Relaxed structures from a DFT study of the ligand transfer F* + Al(CH3)3 → CH3* + AlF(CH3)2, which hands CH3 to a top Hf atom (originally bonded to 5 F and 3 O) on fluorinated monoclinic HfO2(-111), with 18.3 F per nm²

They can include metastable forms and reference structures, such as a clean host or a free molecule. Learned potentials proposed many of the starting structures, and made any amorphous part.

A slab (AlC3F48H9Hf36O48), relaxed in r2SCAN+rVV10 with the first 48 atoms held:
145
Lattice="11.8704 0 0 -4.9449 11.0328 0 0 0 27.5" pbc="T T F"
F 9.338 1.95 6.002
F 3.736 5.632 6
F -1.868 9.308 6
F 6.496 1.331 6.55
F 0.893 5.012 6.549
F 7.156 8.689 6.55
F 2.478 2.904 6.79
F 8.741 6.584 6.793
F 3.136 10.257 6.793
F -0.059 2.375 6.91
F 6.208 6.051 6.912
F 0.603 9.726 6.913
F 7.902 3.656 7.112
F 2.297 7.333 7.113
F -3.308 11.009 7.113
F 10.588 0.273 7.436
F 4.982 3.952 7.436
F -0.624 7.63 7.437
O 4.238 0.622 7.831
Hf 9.644 2.478 7.787
O -1.368 4.301 7.831
Hf 4.039 6.155 7.787
O 4.898 7.978 7.832
Hf -1.566 9.832 7.786
Hf 6.326 0.195 8.047
Hf 0.721 3.875 8.045
Hf 6.986 7.552 8.046
Hf 3.796 2.488 8.232
Hf -1.809 6.166 8.234
Hf 4.457 9.844 8.233
F 8.348 0.873 8.5
F 2.743 4.551 8.499
F -2.862 8.229 8.502
Hf 0.484 0.349 8.714
Hf 6.749 4.027 8.713
Hf 1.143 7.705 8.713
F 1.806 2.053 8.871
O 5.873 2.157 8.941
F 8.072 5.729 8.873
O 0.267 5.835 8.941
F 2.467 9.407 8.875
O 6.533 9.512 8.942
O -0.677 2.062 9.205
O 5.588 5.74 9.205
O -0.017 9.419 9.206
O 8.494 3.226 9.455
O 2.889 6.904 9.455
O -2.716 10.583 9.456
O 3.807 2.923 10.186
O -1.784 6.572 10.168
O 4.466 10.259 10.175
O 6.591 0.217 10.479
O 1.002 3.865 10.525
O 7.275 7.571 10.465
O 0.222 0.246 10.812
O 6.48 3.928 10.826
O 0.868 7.602 10.816
Hf 5.468 1.996 11.118
Hf -0.072 5.636 11.104
Hf 6.162 9.332 11.094
O 4.88 7.78 11.226
O 4.201 0.423 11.285
Hf -0.298 2.292 11.307
O -1.391 4.089 11.346
Hf 5.974 5.997 11.285
Hf 0.363 9.673 11.294
O 9.572 1.687 11.485
Hf 8.532 3.489 11.515
O 4.04 5.367 11.529
Hf 2.933 7.146 11.52
O -1.582 9.039 11.545
Hf -2.68 10.827 11.5
Hf 8.343 0.109 11.699
Hf -2.857 7.462 11.687
Hf 2.763 3.801 11.779
O 1.847 1.826 11.996
O 8.025 5.559 11.978
O 2.371 9.222 11.988
O 1.68 5.586 12.341
O 7.192 1.876 12.373
O -3.99 9.252 12.365
O -1.176 6.517 12.612
O 4.461 2.893 12.717
O 5.144 10.258 12.652
O -0.305 2.189 13.282
O 5.977 6.254 13.351
O 0.391 10.008 13.37
O 3.449 7.596 13.537
O 8.535 3.665 13.61
O -2.38 10.95 13.651
O -3.22 7.267 13.828
O 2.261 3.555 13.945
F 0.826 7.403 13.943
O 3.017 10.968 13.859
Hf 1.355 1.711 14.074
Hf 7.688 5.439 14.102
Hf 2.129 9.075 14.1
F -0.095 4.898 14.266
Hf 7.664 1.994 14.492
F 6.315 3.724 14.5
F -4.745 10.91 14.487
F 5.519 1.333 14.553
Hf -1.181 6.759 14.57
F 6.119 8.699 14.592
Hf -3.481 9.18 14.611
Hf 5.018 10.644 14.617
Hf 4.276 3.28 14.744
O 9.583 1.532 14.825
O 3.882 5.219 14.864
Hf 1.774 5.474 14.908
O -1.447 8.716 14.87
Hf 4.799 6.995 15.029
Hf -0.734 10.633 15.021
F 3.18 1.638 15.354
F 9.332 5.543 15.449
F 3.795 9.267 15.481
F 6.578 5.96 15.716
F 0.98 9.534 15.721
F 2.577 7.167 15.761
F 0.395 2.05 15.904
F -2.606 10.489 16.043
F 0.176 6.462 16.058
F 8.405 3.139 16.209
F 7.967 8.298 16.24
F 7.263 0.924 16.306
F 1.867 4.363 16.429
F 10.588 0.079 16.521
F 4.953 3.13 16.527
Hf 10.294 2.344 16.643
F 4.769 0.281 16.902
F 4.923 7.432 16.869
F -0.943 4.072 17.044
Al 6.327 0.537 17.849
H 2.882 9.462 17.937
H 1.246 9.069 18.411
H 6.675 2.985 18.522
C 2.014 9.845 18.481
H 9.182 0.827 18.728
C 9.813 1.717 18.66
C 6.196 2.111 18.968
H 10.766 1.457 19.143
H 5.158 2.395 19.154
H 9.36 2.527 19.238
H 2.307 9.903 19.533
H 6.667 1.932 19.939

A slab (AlC3F48H9Hf36O48), relaxed in r2SCAN+rVV10 with the first 48 atoms held:
145
Lattice="11.8704 0 0 -4.9449 11.0328 0 0 0 27.5" pbc="T T F"
F 9.338 1.95 6.002
F 3.736 5.632 6
F -1.868 9.308 6
F 6.496 1.331 6.55
F 0.893 5.012 6.549
F 7.156 8.689 6.55
F 2.478 2.904 6.79
F 8.741 6.584 6.793
F 3.136 10.257 6.793
F -0.059 2.375 6.91
F 6.208 6.051 6.912
F 0.603 9.726 6.913
F 7.902 3.656 7.112
F 2.297 7.333 7.113
F -3.308 11.009 7.113
F 10.588 0.273 7.436
F 4.982 3.952 7.436
F -0.624 7.63 7.437
O 4.238 0.622 7.831
Hf 9.644 2.478 7.787
O -1.368 4.301 7.831
Hf 4.039 6.155 7.787
O 4.898 7.978 7.832
Hf -1.566 9.832 7.786
Hf 6.326 0.195 8.047
Hf 0.721 3.875 8.045
Hf 6.986 7.552 8.046
Hf 3.796 2.488 8.232
Hf -1.809 6.166 8.234
Hf 4.457 9.844 8.233
F 8.348 0.873 8.5
F 2.743 4.551 8.499
F -2.862 8.229 8.502
Hf 0.484 0.349 8.714
Hf 6.749 4.027 8.713
Hf 1.143 7.705 8.713
F 1.806 2.053 8.871
O 5.873 2.157 8.941
F 8.072 5.729 8.873
O 0.267 5.835 8.941
F 2.467 9.407 8.875
O 6.533 9.512 8.942
O -0.677 2.062 9.205
O 5.588 5.74 9.205
O -0.017 9.419 9.206
O 8.494 3.226 9.455
O 2.889 6.904 9.455
O -2.716 10.583 9.456
O 3.807 2.907 10.19
O -1.789 6.58 10.179
O 4.478 10.283 10.162
O 6.598 0.214 10.493
O 1.02 3.883 10.527
O 7.262 7.567 10.483
O 0.218 0.259 10.822
O 6.472 3.935 10.82
O 0.875 7.591 10.818
Hf 5.499 1.986 11.127
Hf -0.112 5.651 11.119
Hf 6.151 9.337 11.102
O 4.852 7.777 11.229
O 4.215 0.416 11.291
Hf -0.273 2.322 11.327
O -1.394 4.101 11.26
Hf 5.976 6.003 11.295
Hf 0.369 9.666 11.273
Hf 8.535 3.483 11.513
Hf 2.937 7.144 11.481
O -1.587 9.036 11.501
Hf -2.68 10.826 11.501
O 9.649 1.697 11.553
O 4.024 5.356 11.553
Hf 8.369 0.137 11.707
Hf -2.844 7.476 11.719
Hf 2.773 3.759 11.771
O 1.79 1.826 12.038
O 8.02 5.548 11.971
O 2.424 9.199 11.956
O 7.261 1.925 12.34
O -3.98 9.255 12.341
O 1.644 5.568 12.401
O 5.065 10.182 12.64
O 4.423 2.836 12.704
O -1.136 6.545 12.677
O 6.044 6.39 13.331
O 0.363 9.811 13.325
O -0.184 2.653 13.352
O 8.862 3.775 13.589
O 3.231 7.358 13.592
O -2.348 10.965 13.592
O 2.997 10.967 13.812
F 6.391 3.812 13.933
O -3.217 7.326 13.863
F 0.061 0.081 13.965
O 2.384 3.59 13.983
Hf 2.134 9.117 14.034
Hf 7.74 5.48 14.064
Hf 1.461 1.708 14.15
F 0.819 7.38 14.213
F 5.581 1.154 14.267
F 6.149 8.712 14.444
F -0.057 5.025 14.543
Hf 2.071 5.612 14.538
Hf -3.641 9.346 14.603
Hf 5.004 10.697 14.631
O 9.65 1.588 14.746
Hf 7.575 1.941 14.682
Hf 4.498 3.297 14.723
O 4.089 5.221 14.749
Hf -1.211 7.019 14.686
O -1.635 8.92 15.002
Hf -0.701 10.68 14.994
Hf -1.42 3.4 15.071
Hf 4.881 7.062 15.057
F 3.352 1.649 15.221
F 3.855 9.116 15.335
F -2.406 5.494 15.372
F 0.365 2.317 15.719
F 6.584 5.84 15.683
F 1.066 9.635 15.668
F -3.246 10.988 15.782
F 8.343 3.401 15.885
F 2.765 6.989 15.903
F 6.008 2.697 15.96
F 7.684 0.71 16.163
F 7.954 8.341 16.198
F 6 10.526 16.256
F 1.69 4.734 16.356
F -0.351 6.824 16.386
F 3.843 3.566 16.704
F -0.636 11.022 16.847
F 5.16 7.48 16.868
C -1.264 3.699 17.239
H -0.291 4.077 17.554
H 10.496 2.707 17.701
H 9.829 4.343 17.652
H 1.536 1.726 17.867
Al 2.581 4.106 17.87
H 3.2 6.571 18.353
C 1.815 2.486 18.597
C 3.188 5.626 18.897
H 2.575 2.032 19.244
H 0.941 2.671 19.225
H 4.204 5.463 19.27
H 2.554 5.766 19.777

A slab (CF47H3Hf36O48), relaxed in r2SCAN+rVV10 with the first 48 atoms held:
135
Lattice="11.8704 0 0 -4.9449 11.0328 0 0 0 27.5" pbc="T T F"
F 9.338 1.95 6.002
F 3.736 5.632 6
F -1.868 9.308 6
F 6.496 1.331 6.55
F 0.893 5.012 6.549
F 7.156 8.689 6.55
F 2.478 2.904 6.79
F 8.741 6.584 6.793
F 3.136 10.257 6.793
F -0.059 2.375 6.91
F 6.208 6.051 6.912
F 0.603 9.726 6.913
F 7.902 3.656 7.112
F 2.297 7.333 7.113
F -3.308 11.009 7.113
F 10.588 0.273 7.436
F 4.982 3.952 7.436
F -0.624 7.63 7.437
O 4.238 0.622 7.831
Hf 9.644 2.478 7.787
O -1.368 4.301 7.831
Hf 4.039 6.155 7.787
O 4.898 7.978 7.832
Hf -1.566 9.832 7.786
Hf 6.326 0.195 8.047
Hf 0.721 3.875 8.045
Hf 6.986 7.552 8.046
Hf 3.796 2.488 8.232
Hf -1.809 6.166 8.234
Hf 4.457 9.844 8.233
F 8.348 0.873 8.5
F 2.743 4.551 8.499
F -2.862 8.229 8.502
Hf 0.484 0.349 8.714
Hf 6.749 4.027 8.713
Hf 1.143 7.705 8.713
F 1.806 2.053 8.871
O 5.873 2.157 8.941
F 8.072 5.729 8.873
O 0.267 5.835 8.941
F 2.467 9.407 8.875
O 6.533 9.512 8.942
O -0.677 2.062 9.205
O 5.588 5.74 9.205
O -0.017 9.419 9.206
O 8.494 3.226 9.455
O 2.889 6.904 9.455
O -2.716 10.583 9.456
O 3.813 2.912 10.166
O -1.796 6.593 10.177
O 4.473 10.268 10.172
O 6.605 0.195 10.477
O 0.994 3.888 10.483
O 7.265 7.563 10.492
O 0.211 0.25 10.819
O 6.476 3.929 10.817
O 0.874 7.605 10.817
Hf 5.51 1.967 11.083
Hf -0.118 5.658 11.105
Hf 6.17 9.329 11.092
O 4.216 0.416 11.264
Hf -0.291 2.318 11.308
O -1.401 4.098 11.268
Hf 5.975 5.992 11.298
O 4.867 7.778 11.267
Hf 0.366 9.663 11.296
Hf 8.529 3.47 11.519
O 4.021 5.36 11.536
Hf 2.929 7.15 11.501
O -1.582 9.042 11.53
Hf -2.68 10.83 11.515
O 9.635 1.683 11.551
Hf 8.346 0.126 11.715
Hf 2.739 3.796 11.698
Hf -2.854 7.483 11.737
O 1.763 1.854 11.979
O 8.026 5.532 11.985
O 2.423 9.199 11.997
O 7.241 1.894 12.33
O 1.633 5.583 12.351
O -3.964 9.263 12.353
O 4.434 2.849 12.624
O 5.089 10.213 12.639
O -1.16 6.544 12.664
O 5.997 6.248 13.346
O -0.224 2.614 13.352
O 0.386 9.873 13.354
O 2.655 0.075 13.593
O 8.871 3.715 13.609
O 3.276 7.364 13.611
O 2.393 3.618 13.846
F 0.148 0.082 13.933
F 6.417 3.735 13.923
O -3.255 7.296 13.875
O 3.02 10.967 13.857
Hf 1.484 1.768 14.095
Hf 7.738 5.434 14.077
F 0.814 7.373 14.106
Hf 2.133 9.107 14.092
F 5.501 1.207 14.305
F 6.144 8.579 14.322
F -0.091 4.973 14.463
Hf 4.455 3.272 14.56
Hf 2.006 5.586 14.636
Hf -1.213 6.988 14.649
Hf 5.084 10.656 14.571
Hf 7.534 1.916 14.734
Hf -3.709 9.283 14.748
O 9.621 1.503 14.921
O 4.052 5.151 14.936
O -1.646 8.884 14.944
Hf -0.761 10.677 15.037
Hf -1.421 3.342 15.077
Hf 4.861 6.995 15.058
F 3.257 1.836 15.385
F -2.39 5.462 15.373
F 3.91 9.164 15.363
F 0.356 2.186 15.703
F 6.6 5.824 15.694
F 1.005 9.544 15.696
F 8.282 3.39 15.908
F 2.71 7.045 15.902
F -2.96 10.811 15.872
F 5.774 2.854 16.003
F 6.399 10.244 16.016
F 7.396 0.773 16.239
F 1.756 4.563 16.217
F -0.202 6.756 16.273
F 8.006 8.145 16.252
F 4.441 0.125 16.841
F 5.162 7.501 16.847
C -1.187 3.691 17.223
H -0.184 4.035 17.483
H 10.553 2.712 17.708
H -1.924 4.369 17.657
